First-principles data

Task: estimate the r2SCAN+rVV10 result for the ligand transfer F* + AlCl(CH3)2 → Cl* + AlF(CH3)2, which hands Cl to a top In atom (originally bonded to 6 F; already with 2 Cl in place of as many F) on (01-12)-oriented InF3 surface (A = 1.17 nm² per surface cell) (remark: the ligand ends on another atom).
Answer: d(Cl-In) in the product for the intended bond 4.50 Å

Task: estimate the transition-state theory on r2SCAN+rVV10 with PBEsol's prefactor result for a single Ta adatom at a B step (with a triangular microfacet) of Ru(0001) (remark: this method missed its lab check on barriers; the program warned about an electronic state; the slab's magnetism may be an artefact).
Answer: terrace site-to-site jump frequency per path at 25 °C 2400 s⁻¹, terrace site-to-site jump frequency per path at 100 °C 150000 s⁻¹, terrace site-to-site jump frequency per path at 250 °C 1.7e+07 s⁻¹ and terrace site-to-site jump frequency per path at 400 °C 2.3e+08 s⁻¹

Task: estimate the transition-state theory on r2SCAN+rVV10 result for the reaction O-H* + TiCl4 → O-TiCl3* + HCl (first ligand exchange) on (-111) surface of monoclinic HfO2, hydroxylated with 2.3 terminal and 2.3 bridging OH plus 2.3 H2O per nm² (lateral cell size 1.31 nm²) (remark: this method missed its lab check on barriers; a lower path may exist; other bonds change too).
Answer: log10 of the first-order rate constant in s⁻¹ for barrier crossing from the adsorbed state at 100 °C 0.5, log10 of the first-order rate constant in s⁻¹ for barrier crossing from the adsorbed state at 200 °C 3.0, log10 of the first-order rate constant in s⁻¹ for barrier crossing from the adsorbed state at 300 °C 4.7 and log10 of the first-order rate constant in s⁻¹ for barrier crossing from the adsorbed state at 400 °C 5.8

Q: What does PBEsol give for Co in P6_3/mmc (stretched along [10-10], otherwise unconstrained) (remark: past the first instability in PBEsol)?
A: The [-12-10] lateral strain at a longitudinal tensile strain of 27.5% is -3.4 % and the [-12-10] lateral strain at a longitudinal tensile strain of 30% is -3.2 %.